{"formula": "ScB3N4", "sg": "Imm2", "case": "Si substituting for B (site 4 of 4), 16.7% Si", "xc": "r2SCAN+rVV10", "computed highest occupied to lowest unoccupied eigenvalue gap [eV]": 0.000}